First-principles data

We ran r2SCAN+rVV10 on Rb2CuMnS4 [Fddd] and found that its average Bader volume per Rb atom is 27.7 Å³, its average Bader volume per Cu atom is 13.1 Å³, its average Bader volume per Mn atom is 10.3 Å³ and its average Bader volume per S atom is 31.2 Å³. When CaAg2NiF6 [Pmmn] is calculated with r2SCAN+U, the average Bader volume per Ag atom is 21.0 Å³, the average Bader volume per Ca atom is 11.6 Å³, the average Bader volume per Ni atom is 8.4 Å³ and the average Bader volume per F atom is 14.0 Å³. We ran r²SCAN on G-phase Al16Co7Zr6 and found that its average Bader volume per Zr atom is 16.2 Å³, its average Bader volume per Co atom is 25.0 Å³ and its average Bader volume per Al atom is 10.0 Å³. When the zirconium titanium palladium phosphide Zr2TiPd4P4 [Pm, no. 6] is calculated with r²SCAN, the average Bader volume per Zr atom is 13.1 Å³, the average Bader volume per Ti atom is 10.2 Å³, the average Bader volume per Pd atom is 17.2 Å³ and the average Bader volume per P atom is 18.5 Å³. We ran r²SCAN on intermetallic FeRuPtAl [F-43m, no. 216] and found that its average Bader volume per Fe atom is 9.8 Å³, its average Bader volume per Ru atom is 18.3 Å³, its average Bader volume per Pt atom is 21.6 Å³ and its average Bader volume per Al atom is 5.0 Å³. We ran r²SCAN on Mg3Ti2VN6 [P-1] and found that its average Bader volume per Mg atom is 4.5 Å³, its average Bader volume per Ti atom is 7.2 Å³, its average Bader volume per V atom is 7.4 Å³ and its average Bader volume per N atom is 13.4 Å³. When intermetallic SrAu2Zn5 [Immm, no. 71] is calculated with r²SCAN, the average Bader volume per Sr atom is 19.0 Å³, the average Bader volume per Au atom is 25.9 Å³ and the average Bader volume per Zn atom is 16.3 Å³. We ran r²SCAN on intermetallic URh6In [P4/mmm, no. 123] and found that its average Bader volume per U atom is 16.0 Å³, its average Bader volume per Rh atom is 15.6 Å³ and its average Bader volume per In atom is 14.0 Å³.